DFT results

Compound, Symmetry, Method, Mean atomic volume [Å³/atom]
Ni2CuAl5, Imm2, r2SCAN, 13.1
Cs2SiF2Br2Cl2, Fmmm, r2SCAN, 30.0